2H-WTe₂ by MS2 -> mh* (harmonic average over directions) 0.458 mₑ
ordered Cs₀.₅K₀.₅PbBr₃ (Amm2) by GGA-PBEsol -> mh* (harmonic average over directions) 0.262 mₑ
CsLiBrCl (P4/nmm) by GGA-PBEsol (remark: doubtful) -> mh* (harmonic average over directions) 0.802 mₑ
ordered Sn₀.₅Si₀.₅O₂ (C222₁) by GGA-PBE -> mh* (harmonic average over directions) 4.204 mₑ, isotropic shear modulus μ (Hill approximation) 17.37 GPa, E_VRH 36.13 GPa, maximum phonon frequency at Γ (simulation cell) 1022 1/cm
Al4TaNb3O16 (Immm) by GGA-PBEsol -> mh* (harmonic average over directions) 1.640 mₑ, mixing energy relative to AlNbO₄ and AlTaO₄ in the Cmmm structure 0.045 meV per atom
Cd₃F₂Br₃Cl (Fmm2) by optB88-vdW (remark: doubtful) -> mh* (harmonic average over directions) 2.259 mₑ
PtZnO₂ (P4/nmm) by LDA (remark: doubtful) -> mh* (harmonic average over directions) 1.929 mₑ
SnBiSbTe4 (C2/m), sheet, 2 layers by rVV10 -> mh* (harmonic average over directions) 0.372 mₑ
ordered Ba₀.₅Sr₀.₅Cu₂O₂ (I-4m2) by PBE+U -> mh* (harmonic average over directions) 2.815 mₑ
Sc2InAlGaN5 (Imm2) by LDA -> mh* (harmonic average over directions) 0.473 mₑ
ordered YSc₀.₅In₀.₅N₂ (R-3m) by GGA-PBEsol -> mh* (harmonic average over directions) 0.545 mₑ, isotropic shear modulus μ (Hill approximation) 108.6 GPa, E_VRH 271.5 GPa, elastic stiffness c11 347.5 GPa, elastic stiffness c12 106.4 GPa
ordered NaTa₀.₅Nb₀.₅O₃ (R3) by GGA-PBE (remark: doubtful) -> mh* (harmonic average over directions) 3.405 mₑ